[ωB97M-V/SMD//B3LYP-D4] first intermediate (INT1) of the SiH2(GeH3)-GeH3 + OH⁻ reaction in water (Si–Ge bond cleavage, cluster model of SiGe), no further explicit waters, etchant at 1 mol/L, associative path; at this point: adduct: Wiberg bond index of the Si–Ge bond to the leaving group = 0.60, IAO atomic charge at the Si centre = 0.71 e, partial charge on the leaving germanium from intrinsic atomic orbital analysis = -0.06 e, Wiberg bond order of the new Si–O bond = 0.63
[DD-PBE0] N on O's site in amorphous Ga-Zn oxide (Ga:Zn = 1:1), mean over sites, Fermi level at the conduction band minimum, against ½N2 and ½O2 (remark: a learned potential made the glass; not checked against measurements, and a related check on crystals missed; a single hole may be bound too weakly): E_f (q = 0) = 4.64 eV
[r²SCAN] Si-doped InN (P63mc, 1.39% of In sites substituted, 4.5×10²⁰ cm⁻³), neutral dopants arranged periodically, fixed undoped r2SCAN cell, without spin-orbit interaction (remark: the same calculation in HSE06 missed its lab check): Moss–Burstein shift from rigid-band filling of the pure host to the same electron concentration = 1.357 eV, electron optical mass (pristine host, rigid-band model, same carrier concentration) = 0.334 m_0, bare plasma frequency ωp of the pristine host under rigid-band n-type doping to the same carrier density = 1.36 eV
[PBEsol + Landauer transport] Cu at the Σ3 (111)[1-10] STGB of W (bcc), interstitial solute, N/A = 2.87 nm⁻² (remark: the same calculation in r2SCAN missed its lab check on pure metals' clean boundaries; may not be converged): increase in resistance-area product over the clean boundary = -0.3 fΩ m², ASR (area-specific resistance) = 1.11 fΩ m², 1 − T̄ (T̄ = mean electron transmission probability) = 50.9 %, area-normalized Landauer conductance = 0.4569 ×10¹⁵ S/m²